Compound  Space group  Case  Method  Remark  Bulk modulus B_0 [GPa]
PtSe2TaTe2  No. 164  -  rVV10  -  41
Hf3SSe9Zr2  No. 156  -  PET-OMat-S+D3(BJ) (machine-learned potential)  -  40
Cl6CsMnNi  No. 149  -  MACE-MPA-0 (machine-learned potential)  -  18
C2Mo2N4Nb3V  No. 8  -  MACE-MPA-0 (machine-learned potential)  -  347
FeIr2Ga3  P4/mmm  on the lattice of FeCo2Ga3  HSE06 hybrid DFT  -  367
AuCs4O2RbTe  No. 123  -  DFT (PBEsol)  -  21
Li2Se2Sr  No. 164  -  DFT (PBEsol)  -  39
Ge2NbSi2W  No. 12  -  PET-OMAD-S (machine-learned potential)  -  174
Ga2Al4N3As3  Cm  -  PET-OMAD-S (machine-learned potential)  doubtful: this method may have relaxed the cell to another structure than the given one  68
Nb3W4Mo  I4/mmm  I4/mmm order with 50% unlike pairs  PET-OMat-S (machine-learned potential)  -  240
TaNiSi2  Cmcm  -  r2SCAN meta-GGA  -  178
Ge3Si5W4  No. 8  -  PET-MAD-S 1.6 (machine-learned potential)  -  189
Br6PtSr  No. 148  -  r2SCAN meta-GGA  -  24
CoPtSi2Ti2  No. 160  -  DFT (PBEsol)  -  163
Hf3S2Se6Zr  No. 156  -  MACE-MPA-0+D3(BJ) (machine-learned potential)  -  34
Br2ISc  No. 12  -  r2SCAN+D3(BJ)  -  16